| Formula | Symmetry | Case | Theory | Remark | Result |
|---|---|---|---|---|---|
| clean (001)-oriented monoclinic ZrO2 surface | - | O atom (in ClMoO2; bonded to Mo, and to Zr of the surface; O-Mo 1.78 Å, O-surface Zr 2.14 Å) of reacted MoO2Cl2 (split into ClMoO2 (on O and Zr) and Cl (on Zr)), coverage 0.93 per nm² | HSE06 ΔSCF on r²SCAN+rVV10 geometries | its lab check passed, but had no case like this; the surface is metastable, as it has a lower form; other products may be lower | E_B(O 1s) (adsorbate-free surface E_vac = 0, calibrated to one experimental line) 536.79 eV; O 1s BE shift from the substrate signal 1.11 eV |
| Sc in place of one Pt atom 1.0 Å below the Si-terminated PtSi(011) surface | - | axes b < a < c, Sc relaxes off the site | BEEF-vdW on rescaled rev-vdW-DF2 geometries | the same calculation in rev-vdW-DF2 missed its lab check on pure metals | ΔE_sub (Sc from Sc(s), Pt to Pt(s)) -0.04 eV; energy of the impurity at this site relative to the same kind of site 4.0 Å deep (negative means more stable here) -0.39 eV |
| interstitial H defect in the near-interface region of an amorphous Al2O3/monolayer MoS2 stack | - | 0.4 Å into the monolayer MoS2 from interface 2, bonded to 1 S at charge +1, bonded to 1 S at charge -1 | HSE06+D3(BJ) | one site in one model; this method missed its lab check; includes rebonding | vertical level for charge 0 → -1 above the VBM of monolayer MoS2 2.04 eV; lattice relaxation energy following the vertical 0 → -1 transition 0.24 eV; vertical level for charge -1 → 0 above the VBM of monolayer MoS2 1.60 eV; lattice relaxation energy following the vertical -1 → 0 transition 0.21 eV; mass-weighted displacement ΔQ between charge states 0 and -1 4.9 amu^½ Å |
| Se-site-doped 2H-WSe2 (P63/mmc) with an atomic ratio Cl/(Se + Cl) of 1% (3.2×10²⁰ cm⁻³) | - | bulk layered crystal, periodic array of neutral dopants, at the undoped r2SCAN+rVV10 lattice, no spin-orbit coupling | LAK on r²SCAN+rVV10 geometries | not checked against measurements | rigid-band Fermi level above the CBM of the pristine host at the same electron density 0.101 eV; rigid-band density of states at the Fermi level of the undoped host at the same electron concentration 5e+21 per eV per cm³ |
| reactant complex of the gas-phase oxidative addition Pt(CH3)2(cod) + HF → PtH(CH3)2(cod)F | - | singlet; cod: 1,5-cyclooctadiene | r²SCAN-D4//ωB97X-D3(BJ) | not checked against measurements | enthalpy change from the free reactants at 298 K -35.6 kJ/mol |
| PtS2(1L)/Al2Te3(1L) stack (polar Al2Te3, α-In2Se3 prototype) | - | 2×2 on √3×√3 cells, rotated by 30°, the polar layer strained to fit, as the polar layer's dipole switches from away from PtS2 to toward it | rev-vdW-DF2 with spin-orbit coupling | not checked against measurements; rough, as the gap is nearly or fully closed | change in the average electrostatic potential at the PtS2 atoms relative to that at the polar-layer atoms 1.085 V |
| gallium mononitride | - | O substitutional on N neighboring a Ga vacancy, net spin 1 μB at charge +1 and 2 μB at charge 0 | r2SCAN meta-GGA | the spin is unsure; may be a broken-symmetry spin state; such values missed their lab check | emission bandwidth at 0 K for electron capture by a center of charge +1 0.33 eV |
| hydroxylated α-Al2O3(1-102) surface with 4.1 terminal and 4.1 bridging OH groups per nm² | - | surface O atom (bonded to H and Al, and to Si of the adsorbate; donating an H bond to Cl; 0.2 Å above the adsorbate-free surface's top heavy atom) beside reacted SiH2Cl2 (split into ClH2Si (on O) and Cl (on Al)), coverage 0.82 per nm² | HSE06 ΔSCF on r²SCAN+rVV10 geometries | its lab check passed, but had no case like this; other products may be lower | E_B(O 1s) (adsorbate-free surface E_vac = 0, calibrated to one experimental line) 538.52 eV; O 1s BE shift from the substrate signal 2.76 eV |
| baddeleyite-type hafnium(IV) oxide | - | Sc substitutional on Hf neighboring a W substitutional on Hf, charge -1, spin 1, about C1 symmetry | r²SCAN on HSE06 geometries | - | summed spin population Σρ(Hf) 0.08 electrons; summed spin population Σρ(O) 0.45 electrons; summed spin population Σρ(Sc) 0.00 electrons; summed spin population Σρ(W) 1.47 electrons |
| quartz (silicon(IV) oxide) | P3221 | F substitutional on O neighboring an O vacancy, net spin 0 μB at charge +3 and 1 μB at charge +2, in a metastable form at charge +3 | HSE06 hybrid DFT | one charge is never the lowest (negative U); the pair isn't bound at some charges; an unsure charge correction; the carrier changes its orbital on the way; one vibration describes it poorly; such barriers missed their lab check, and real ones can be far lower | classical hole capture barrier at charge +2 from the configuration coordinate diagram 0.31 eV; activation barrier for capture of a hole at charge +2, Marcus model 0.29 eV |
| As-doped InGaZnO4 (R3m, 11.1% of Ga sites substituted, 1.4×10²¹ cm⁻³) | - | crystal with Ga and Zn in separate layers, periodic array of neutral dopants, at the undoped r2SCAN lattice, site symmetry m | r2SCAN meta-GGA | not checked against measurements; the cell's shape limits the site symmetry; another form is close in energy, and other methods may prefer it | interatomic distance from As averaged over its first nearest neighbors (1NN) 2.033 Å; shortest nearest-neighbour bond length at the arsenic atom 2.007 Å; longest As nearest-neighbor bond length 2.060 Å; distance of As from the ideal lattice position 0.03 Å; mean undoped-host bond length at the substitution site 1.932 Å |
| amorphous InGaZnO_x (In/Ga/Zn molar ratio 1/2/1) | - | O atom (bonded to 1 In, 2 Ga and 1 Zn; 3.75 Å from the defect) at an O vacancy holding two H (charge +2; as one H on metal and a hydroxyl; the missing O was bonded to 2 Ga and 1 Zn; nearest metals Ga at 1.6 Å, Zn at 2.7 Å, Ga at 2.8 Å, Ga at 2.8 Å and Ga at 3.1 Å) | r2SCAN meta-GGA | not checked against measurements; a learned potential made the glass; without the cell's charged background, about 0.2 eV higher per unit of positive charge; with the core hole its sign may differ | initial-state contribution to the O 1s binding energy shift from the average over O atoms in the defect-free film 0.42 eV; initial-state O 1s core-level binding energy shift relative to the same atom in the defect-free structure 0.20 eV |